Simulation summary

Formula; Space group; Method; Volume per atom [Å^3/atom]
GaAl4P3As2; R3m; LDA; 21.0